| compound | method | result |
|---|---|---|
| monoclinic HgCdO2 (100) with a hexagonal Pd2Si (10-10) overlayer | r2SCAN+rVV10 | shortest interfacial contact distance 1.63 Å; interface dipole potential -0.223 eV |
| orthorhombic PtO2 (110) with a rhombohedral PdCoO2 (01-15) overlayer | r2SCAN+rVV10 | shortest interfacial contact distance 1.95 Å; interface dipole potential -2.98 eV |
| cubic CaO (100) with a tetragonal TiSb2 (101) overlayer | r2SCAN+rVV10 | shortest interfacial contact distance 1.93 Å; interface dipole potential 2.51 eV |
| Fd-3m MgSc2S4(100) on P41212 SiO2(001) | r2SCAN+rVV10 | shortest interfacial contact distance 1.89 Å |
| cubic CdF2 (111) with a hexagonal C (0001) overlayer | r2SCAN+rVV10 | shortest interfacial contact distance 3.01 Å; interface dipole potential -0.460 eV |
| Fm-3m Pt(111) on Fm-3m CaS(100), fit 2 | r2SCAN+rVV10 | shortest interfacial contact distance 2.40 Å; interface dipole potential 2.57 eV |
| cubic BeS (110) with a tetragonal In (110) overlayer | r2SCAN+rVV10 | shortest interfacial contact distance 2.71 Å; interface dipole potential -0.616 eV |
| cubic BaTe (100) with a trigonal TiTe2 (0001) overlayer | r2SCAN+rVV10 | shortest interfacial contact distance 3.63 Å; interface dipole potential 0.638 eV |